compound  symmetry  case  theory  remark  result  experimental value
LiOH  P4/nmm  -  r²SCAN+D3(BJ)  doubtful  lattice constant c 4.116 Å; mean spacing of the layers 4.116 Å  a = 3.546, c = 4.334 Å (red PbO type)
hafnium tin sulfide (HfSnS₄)  P3m1  P_S (site 3 of 4), 1-in-16 replacement  HSEsol  -  calculated widest gap near the Fermi level 1.254 eV; calculated gap between filled and empty levels 0.000 eV  -
Hf4CN  Cmmm  (010) surface, 7.6 Å film  r²SCAN+rVV10  -  density of states within about 0.2 eV of the Fermi level 0.742 states/eV per atom  -
CsKAgScCl₆  F4̄3m  Hg_Ag, 1-in-4 replacement  PBEsol  doubtful: it includes the strain energy of another functional's geometry  substitution energy 0.94 eV  -